| Compound | Symmetry | Theory | Energy of formation [eV/atom] |
|---|---|---|---|
| LiAl3 | P63/mmc | r2SCAN | -0.1 |